Computed values

[PBEsol on HSE06 geometries] Ga1 In1 O4 Zn1 (space group No. 10), Re incorporated on the Ga sublattice (ReGa), Ga and Zn ordered in rows, charge +1, spin 3/2, about C1 symmetry, nucleus: In with 6 O at 2.13 to 2.25 Å, 3.7 Å from the atom with the most spin: site spin magnetisation (Voronoi-cell integration) = 0.010 electrons
[r²SCAN+rVV10] otherwise hydrogen-covered silicon (110) face, band of the antisymmetric Si-H stretch of SiH3 bonded to Si (one mode per cell) at the reacting site after the step Si2H6(g) → Si2H5* + H* (at two bonded surface atoms (bare Si and bare Si)), lateral cell size 1.3 nm² (remark: not checked against measurements; the product may have lower forms): infrared intensity I⊥ (per cell, field perpendicular to the surface plane) = 1.8 km/mol
[PBE0-D3(BJ)//ωB97X-D3(BJ)] gas-phase reaction of WO2Cl2 with HN(CH3)2 giving WO2(N(CH3)2)Cl and HCl (remark: the same calculation in ωB97M-V missed its lab check on transition metals' reaction enthalpies): enthalpy of reaction at 298 K = 8.0 kJ mol⁻¹
[DFT (r2SCAN)] amorphous In2O3 (a-In2O3), In atom (with a share of the trapped electrons; neighbours O at 2.21, 2.22, 2.24, 2.29 and 2.49 Å; nearest metal In at 2.99 Å; 1.98 Å from the defect) at an O vacancy with one H 2.5 Å away (charge -1; as H on metal; the missing O was bonded to 3 In; the metals nearest to the vacant site are In at 1.7 Å, In at 2.0 Å, In at 2.5 Å, In at 3.3 Å and In at 4.0 Å) (remark: a learned potential made the glass; it may ionize in a larger cell; metals trap two of the electrons, and in HSE06 such forms are almost never as stable as charge +1): excess s-electron population in the atomic sphere over that of the same atom in the absence of the defect = 0.06
[r²SCAN+rVV10] a-SiC:H (42 at.% H, Si40C44H60), reaction Si-C + HCl → Si-Cl + H-C of one molecule with one Si-C bond, one 1.88-Å bond chosen as typical, the Si under attack bonded to 4 C, the departing C to 2 H and 2 Si at 107°, 108° and 111° to that bond, molecule next to it, not yet reacted (remark: the glass is a bond-switching model): Bader charge on the attacked Si atom = 2.72 e, partial charge (Bader) on the leaving C = -1.42 e, Bader charge on the Cl atom of the molecule = -0.38 e, transferred-H Bader charge = 0.33 e
[r²SCAN+rVV10] bare α-Al2O3(0001), band of the antisymmetric deformation of CH3 bonded to Si (mixed with the umbrella of CH3 bonded to N; antisymmetric deformation of CH3 bonded to N; 5 modes per cell) at the reacting site after the step SiMe2(NMe2)2 → SiMe2(NMe2)* + NMe2*, 1.4 nm² cell (remark: such values missed their lab check in r2SCAN+rVV10; other bonds also changed, which the equation doesn't show; the product may have lower forms): intensity-weighted ⟨ν̃_harm⟩ = 1449 1/cm, vibrational wavenumber in the harmonic approximation with hydrogen exchanged for deuterium = 1057 1/cm
[rev-vdW-DF2 on r²SCAN+rVV10 geometries] non-crystalline Ga2O3, reaction Ga-O + H2 → Ga-H + H-O of one molecule with one Ga-O bond, attack on Ga bonded to 4 O, cleaving one typical 1.87 Å bond to O that links 3 Ga, at 111° and 121° to that bond (remark: barely checked against measurements; a learned potential made the glass; other bonds change too; probably about 0.2 eV too low, to judge by coupled cluster on molecules; the search is unsure in glasses with a metal; reducing the cations instead may be far more favourable): transition-state energy relative to the gas-phase molecule and pristine glass = 2.20 eV, activation energy Ea from the lowest-energy pre-reaction state at the bond = 1.18 eV
[r²SCAN on HSE06 geometries] diamond-cubic Ge (space group No. 227), substitutional Co (CoGe), at the measured lattice, charge 0, spin 1/2, about C3v symmetry, nucleus: Ge with 4 Ge at 2.44 to 2.45 Å, 6.17 Å from the atom with the most spin, mean of 3 alike (remark: may be spin-contaminated): site spin magnetisation (Voronoi-cell integration) = 0.011 electrons
[r²SCAN ΔSCF] amorphous oxide with a metal composition of In:Ga:Zn = 4:1:1, O atom (neighbours In at 2.03 Å (which has 4 O), Zn at 2.07 Å (5 O), In at 2.08 Å (5 O); 2.81 Å from the defect) at an O vacancy (charge 0; the missing O was bonded to 4 In; nearest metals In at 2.0 Å, In at 2.1 Å, In at 2.5 Å, In at 2.7 Å and Ga at 3.4 Å) (remark: not checked against measurements; a learned potential made the glass): O 1s core-level binding energy shift relative to the O average in the defect-free film = 0.13 eV
[LAK + defect scattering theory] Al3Li (space group Pm-3m), interstitial O next to a vacancy of Al (remark: not checked against measurements): dilute-limit defect resistivity per at.% = 13.0 μΩ cm per at.%
[CCSD(T)//ωB97X-D3(BJ)] gas-phase ligand exchange SiH3N(CH3)2 + H2O2 → SiH2(N(CH3)2)(OOH) + H2: enthalpy of reaction at 298 K = -99.5 kJ mol⁻¹
[r²SCAN+rVV10] bare diamond(100), with symmetric dimers (2×1), C atom (bonded to 3 H and C; C-C 1.51 Å) of intact adsorbed acetylacetone (enol), coverage = 0.99/nm2 (remark: at best metastable, as a reacted form is lower): C–H bond length = 1.09 Å, vertical distance above the highest heavy atom of the adsorbate-free surface = 2.1 Å
[B3LYP-D4/C-PCM] TS1 for OH⁻ cleavage of the Si-O bond in Si(CH3)(OH)2-OSiH3, a cluster model of low-k organosilicate glass, in water, 4 further explicit waters, etchant at 1 mol/L, associative path; at this point: Si-O forms: length of the Si–O bond to the leaving group = 1.694 Å, magnitude of the imaginary wavenumber = 178 1/cm, length of the forming Si–O bond = 2.339 Å, angle between the forming bond and the leaving-group bond = 172 °
[PBEsol ΔSCF on r²SCAN+rVV10 geometries] bare Mo(110) surface, Cl atom (in Cl2W; bonded to W) of reacted WCl6 (split into Cl2W (on Mo) and 4 × Cl (on Mo)), coverage = 0.89/nm2 (remark: its lab check passed, but had no case like this; other products may be lower): Cl 2p3/2 binding energy (referenced to the Fermi level, calibrated to one measured line) = 198.47 eV
[HSEsol] m-HfO2, In incorporated on the Hf sublattice adjacent to Ta incorporated on the Hf sublattice (InHf–TaHf), lowest-energy configuration for each charge state (remark: not checked against measurements): E(+/0) - E_VBM = 0.30 eV, pressure dependence of the (+1/0) level above EV, d(ET − EV)/dP = 0 meV/GPa, d[EC − ε(+1/0)]/dP = 12 meV/GPa
[G0W0@ωB97X-D3(BJ)//ωB97X-D3(BJ)] gaseous Cu(OEt), name: ethoxocopper (remark: not checked against measurements): vertical ionization energy from occupied level 1 (counted from the HOMO, degenerate levels as one) = 8.5 eV, vertical ionization energy from occupied level 2 (counted from the HOMO, degenerate levels as one) = 8.7 eV, vertical ionization energy from occupied level 3 (counted from the HOMO, degenerate levels as one) = 10.1 eV, vertical ionization energy from occupied level 4 (counted from the HOMO, degenerate levels as one) = 10.6 eV, vertical ionization energy from occupied level 5 (counted from the HOMO, degenerate levels as one) = 10.9 eV, vertical ionization energy from occupied level 6 (counted from the HOMO, degenerate levels as one) = 12.7 eV
[r²SCAN on HSE06 geometries] wurtzite ZnO (space group P63mc), Ag on Zn's site next to interstitial Li, charge +1, spin 1/2, about Cs symmetry, nucleus: O with 3 Zn at 1.95 to 1.99 Å and 1 Ag at 2.03 Å, 2.03 Å from the atom with the most spin (remark: in a test radical the isotropic part was over 25% off the all-electron value): isotropic ¹⁷O hyperfine constant A_iso = -26.7 MHz, ¹⁷O dipolar hyperfine coupling T (A∥ = a_iso + 2T) = -26.6 MHz
[PW6B95-D3(BJ)//ωB97X-D3(BJ)] pre-reaction complex of the gas-phase protolysis WOCl3F + HF → WOCl2F2 + HCl, S = 0 (remark: not checked against measurements): enthalpy relative to the separated reactants at 298 K = -28.5 kJ mol⁻¹
[r²SCAN-D4/SMD//B3LYP-D4] oxidation of the Si-Si linkage in Si(SiH3)F2-SiH3 (a molecular model of silicon) in aqueous media with H2O2 as the oxidant, 1 extra explicit H2O, 1 M etchant, multistep oxidation (remark: this method missed its lab check): G_rel of the reactant complex (RC) at 25 °C, with the infinitely separated reactants set to zero = 22.7 kJ mol⁻¹, Gibbs free energy of the first transition state (Si-O bond formation) relative to the separated reactants at 25 °C = 67.7 kJ mol⁻¹, Gibbs free energy at 25 °C of adduct intermediate Int1 referenced to the infinitely separated reactants = 56.0 kJ mol⁻¹, ΔG of TS2 vs. separated reactants (H transfer, 25 °C) = 93.3 kJ mol⁻¹, free energy of intermediate 2 (an adduct) with respect to the isolated reactants at 25 °C = 55.3 kJ mol⁻¹, Gibbs free energy of the product complex relative to the separated reactants at 25 °C = -520.2 kJ mol⁻¹
[r²SCAN molecular dynamics] C1 Si1 (space group No. 186), Si knock-on, 4H phase, one MD run in a 192-atom cell at 0 K, primary knock-on atom at one of the nonequivalent lattice sites with 4 carbon neighbours, launched with 61.6 eV roughly 3° from [0001] and 3° from head-on with a bonded atom, its line of flight missing the carbon atom 1.9 Å ahead by 0.1 Å: displacement of the primary knock-on atom from its lattice site at 3.29 fs = 0.66 Å, displacement of the primary knock-on atom from its lattice site at 4.99 fs = 0.94 Å, displacement of the primary knock-on atom from its lattice site at 7.29 fs = 1.17 Å, displacement of the primary knock-on atom from its lattice site at 10.86 fs = 1.40 Å, displacement of the primary knock-on atom from its lattice site at 16.66 fs = 1.69 Å, displacement of the primary knock-on atom from its lattice site at 24.48 fs = 1.97 Å
[ωB97M-V//ωB97X-D3(BJ)] gaseous Co(CF3)(CO)3, name: tricarbonyl(trifluoromethyl)cobalt (remark: a ground state's spin is unsure): Co 3d contribution to the hole orbital after ionisation without geometry relaxation = 88 %, Co 4s contribution to the hole orbital after ionisation without geometry relaxation = 8 %, root-mean-square radius of the orbital emptied on vertical ionisation = 0.9 Å
[rev-vdW-DF2//r²SCAN+rVV10] (110) surface of NiF2, reaction Ni* + 2 F* + HI(g) → Ni vacancy + NiFI(g) + HF(g) at a top Ni atom (originally bonded to 5 F), lateral cell area of 1.20 nm² (remark: r2SCAN+rVV10 missed its lab check on which materials etch): overall reaction energy, normalised to the number of atoms removed = 3.27 eV
[rev-vdW-DF2] clean platinum (111) surface, ordered monolayer of the carboxylic acid C12H22O2 (R-COOH → RCOO* + ½ H2, R = undec-10-enyl), 1-molecule cell, 3.75 molecules/nm² (remark: this kind of calculation missed its lab check): height of the monolayer's topmost atom above that of the uncoated surface, excluding hydrogen atoms = 12.6 Å
[DFT (r2SCAN)] Al1 Ti1 (space group No. 123), freestanding NW (wire axis ∥ [001], D = 1.27 nm), four-atom-cell indices, 32 atoms/period as Al16Ti16, 300 K, current along the axis (remark: not checked against measurements; magnetic here, unlike the bulk, perhaps spuriously): Sharvin conductance = 5.01 G₀, Sharvin conductance per unit cross section GSh/A = 0.307 ×10¹⁵ S/m², ballistic conductance per unit area normalised by its bulk value = 0.431, ratio of electrical conductivity to that of the bulk for a common constant relaxation time = 0.321, percentage of ballistic conductance carried by majority-spin electrons = 53 %
[DFT (r2SCAN)] amorphous In-Ga-O with In:Ga = 1:2, O atom (bonded to 1 In and 2 Ga; 2.62 Å from the defect) at an O vacancy (charge 0; the missing O was bonded to 3 Ga; nearest metals Ga at 1.6 Å, Ga at 2.0 Å, Ga at 2.1 Å, In at 3.3 Å and Ga at 3.4 Å) (remark: not checked against measurements; a learned potential made the glass; includes a lasting rearrangement of the glass; with the core hole its sign may differ): initial-state O 1s binding energy relative to the average for oxygen in the defect-free film = -0.03 eV, initial-state contribution to the O 1s binding energy shift, referenced to the same atom with no defect present = -0.05 eV
[a mean-field microkinetic model on rev-vdW-DF2 (worse than guessing on published processes)] Cu(P(CH3)3)(acac) + NH3 thermal ALD process for Cu on Cu(111), doses: 10 Pa for 2 s then 100 Pa for 10 s, with 5 s purges, acac: acetylacetonate (remark: this model missed its lab check; the model has no sink for the precursor's carbon, so any that stays limits growth; unlimited, CVD-like growth from an endless supply of gas, with solid C favoured): net Cu atom uptake per ALD cycle at 400 °C = 38 atoms/nm²
[optB88-vdW//rev-vdW-DF2] reaction Ni(CH2CHCH2)(Cp)* + H* → Ni(CH2CHCH2)* + CpH* on Ni/Si-terminated NiSi(111) precovered with 2.6 H per nm², simulation cell of 1.16 nm² in the surface plane (remark: the same calculation in rev-vdW-DF2 missed its lab check on clean surfaces' barriers; the layer rearranges into a higher form than its reference, and a lower one may exist; the clean surface's value is doubtful; the clean surface was searched harder than the layer; DFT didn't follow the whole path; it binds differently on the clean surface): transition-state energy relative to that on the clean surface, both referenced to the gas phase = 0.28 eV
[r²SCAN ΔSCF on r²SCAN+rVV10 geometries] hydroxylated monoclinic ZrO2(-111), with 4.5 bridging OH per nm², O atom (bonded to C and Hf; accepting an H bond from O; one of 2 alike) of intact adsorbed Hf(OMe)4, coverage 0.75 per nm² (remark: its lab check passed, but had no case like this; a bond of the surface opens): O 1s BE (vs. E_vac of the adsorbate-free surface, one-point calibration to experiment) = 535.69 eV, binding energy offset of the oxygen 1s photoemission peak from the substrate's own peak = 1.03 eV, ΔBE_initial(O 1s) vs. substrate peak = 0.02 eV, final-state term of ΔEB(O 1s) relative to the substrate peak = 1.01 eV
[BEEF-vdW on rescaled rev-vdW-DF2 geometries] layer of N adatoms on Ru(10-10), N at a coverage of 10.1 × 10¹⁸ atoms m⁻² (remark: the same calculation in rev-vdW-DF2 missed its lab check on pure metals; metastable, as a structure with two adatoms bonded lies lower): integral adsorption energy per N atom relative to gaseous NH3 − 3/2 H2, negative if exothermic = 0.63 eV
[DFT (r2SCAN)] Mo1 P1 (space group No. 187), diffusion of interstitial Fe: Bader charge on Fe in the most stable configuration = -0.23 e, magnetic moment of the iron atom in the minimum-energy configuration = 1.12 μ_B, relaxation volume in the lowest-energy state = 12.9 Å³, minimum Fe-P distance in the ground state = 2.05 Å, minimum Fe-Mo distance in the ground state = 2.54 Å
[r²SCAN+rVV10] InMe3 adsorbed on bare TaC(100), coverage 0.78 per nm², intact: d_min(C_ads-Ta_surf) = 2.77 Å, d_min(In_ads-C_surf) = 2.35 Å, largest Δr(In–C) upon adsorption = 0.064 Å
[hybrid DFT (HSE06)] sinoite (Si2N2O), Co incorporated on the Si sublattice (CoSi), total magnetic moment 5 μB for q = 0 and 4 μB for q = -1 (remark: such values missed their lab check): E_rel (q = 0, from the q = -1 geometry) = 0.68 eV, S (q = 0, from the q = -1 geometry) = 10, effective phonon frequency ħΩ for charge state 0 in the 0/-1 configuration coordinate diagram = 51 meV, E_rel (q = -1, from the q = 0 geometry) = 0.69 eV, S (q = -1, from the q = 0 geometry) = 11, effective phonon frequency ħΩ for charge state -1 in the 0/-1 configuration coordinate diagram = 52 meV